{"compound": "one Sr atom on a free-standing trigonal-prismatic (1H) WS2 monolayer missing two adjacent S atoms from its upper face", "system": "at the transition state for passing through", "method": "r²SCAN+rVV10", "signed height from the midplane of the layer, positive above [Å]": 0.58, "QTAIM charge of Sr [e]": 1.24, "Hirshfeld moment on Sr [μB]": 0.04, "M_tot [μB]": 0.0, "shortest Sr–S distance d_min [Å]": 2.58, "shortest Sr–W distance d_min [Å]": 2.61}
{"compound": "Pb single atom + V_S(top) in free-standing 1T-PtS2 monolayer", "system": "where it lands from below", "method": "r²SCAN+rVV10", "remark": "this method missed its lab check", "signed height from the midplane of the layer, positive above [Å]": -2.79}
{"compound": "one Sr atom on free-standing monolayer GaS with one S vacancy in the upper face", "system": "where it lands from above", "method": "r²SCAN+rVV10", "remark": "this method missed its lab check", "signed height from the midplane of the layer, positive above [Å]": 3.74}
{"compound": "one Ne atom on free-standing monolayer 1H-MoS2 with two neighbouring S vacancies in the upper face", "system": "in its physisorption well on the upper side", "method": "r²SCAN+rVV10", "z coordinate above the sheet's mid-plane [Å]": 3.62, "distance to the centre of the defect measured parallel to the sheet [Å]": 1.70, "QTAIM charge of Ne [e]": -0.02, "minimum guest-to-sheet neon–molybdenum distance r_min [Å]": 3.95, "minimum guest-to-sheet neon–sulfur distance r_min [Å]": 3.57, "maximum displacement magnitude u_max among sheet atoms [Å]": 0.00}
{"compound": "lone niobium atom on a free-standing one-layer GaSe membrane with one missing Se atom in the top face", "system": "at the transition state for passing through", "method": "r²SCAN+rVV10", "signed height from the midplane of the layer, positive above [Å]": -3.93, "QTAIM charge of Nb [e]": 0.85, "shortest Nb–Se distance d_min [Å]": 2.58, "shortest Nb–Ga distance d_min [Å]": 2.79, "energy required to deform the sheet [eV]": 0.87}
{"compound": "one Sc atom on a free-standing trigonal-prismatic (1H) WSe2 monolayer missing two adjacent Se atoms from its upper face", "system": "at the transition state for passing through", "method": "r²SCAN+rVV10", "signed height from the midplane of the layer, positive above [Å]": 0.32, "QTAIM charge of Sc [e]": 1.37, "Hirshfeld moment on Sc [μB]": 0.23, "M_tot [μB]": 1, "shortest Sc–W distance d_min [Å]": 2.53, "shortest Sc–Se distance d_min [Å]": 2.57}
{"compound": "one Sn atom on a free-standing 1H-MoSe2 sheet with an O impurity on one Se site of the upper surface", "system": "where it lands from below", "method": "r²SCAN+rVV10", "remark": "this method missed its lab check", "signed height from the midplane of the layer, positive above [Å]": -4.36}
{"compound": "one S atom on free-standing monolayer 1H-WS2 with one S vacancy in the upper face", "system": "where it lands from below", "method": "r²SCAN+rVV10", "z coordinate above the sheet's mid-plane [Å]": -3.50, "QTAIM charge of S [e]": -0.18, "on-site magnetic moment of S within the PAW radius [μB]": 0.00, "shortest distance from the guest S to the sheet's S [Å]": 1.93, "maximum displacement magnitude u_max among sheet atoms [Å]": 0.09, "net spin magnetisation [μB]": 0.00}
{"compound": "Y single atom + 21.8° 5/7 tilt GB (N-N bonds) in free-standing h-BN monolayer", "system": "at its deepest site", "method": "r²SCAN+rVV10", "signed height from the midplane of the layer, positive above [Å]": -2.11, "QTAIM charge of Y [e]": 1.40, "Hirshfeld moment on Y [μB]": 0.83, "M_tot [μB]": 1, "shortest Y–N distance d_min [Å]": 2.10, "shortest Y–B distance d_min [Å]": 2.89}
{"compound": "single Ta atom on free-standing monolayer 1H-MoSe2 with a V_MoSe3 vacancy complex (one Mo and three neighbouring Se, cut from the upper face)", "system": "where it lands from below", "method": "r²SCAN+rVV10", "remark": "this method missed its lab check", "signed height from the midplane of the layer, positive above [Å]": -0.03}
{"compound": "Re single atom + V_S(top) in free-standing 1T-TiS2 monolayer", "system": "where it lands from above", "method": "r²SCAN+rVV10", "remark": "this method missed its lab check", "signed height from the midplane of the layer, positive above [Å]": 1.56}
{"compound": "one Cl atom on free-standing monolayer H-phase MoS2 with a single S → O substitution in the upper S layer", "system": "where it lands from below", "method": "r²SCAN+rVV10", "z coordinate above the sheet's mid-plane [Å]": -3.94, "QTAIM charge of Cl [e]": -0.32, "on-site magnetic moment of Cl within the PAW radius [μB]": 0.40, "minimum guest-to-sheet chlorine–sulfur distance r_min [Å]": 2.43, "maximum displacement magnitude u_max among sheet atoms [Å]": 0.05, "net spin magnetisation [μB]": 1}